When MnFeSi5 in Cmcm (compare: mixture) is calculated with BEEF-vdW, the formation energy in BEEF-vdW is -0.245 eV per atom, the spread of the formation energy over BEEF-vdW's ensemble is 0.176 eV per atom, the spread of the energy above the mixture of its competing phases is 20 meV per atom and the share of the ensemble in which it lies below the mixture of its competing phases is 0.00 %.
We ran BEEF-vdW on HgCd2BeTe4 in I-42m (compare: mixture) and found that its formation energy in BEEF-vdW is -0.296 eV per atom, its spread of the formation energy over BEEF-vdW's ensemble is 0.057 eV per atom, its spread of the energy above the mixture of its competing phases is 11 meV per atom and its share of the ensemble in which it lies below the mixture of its competing phases is 2 %.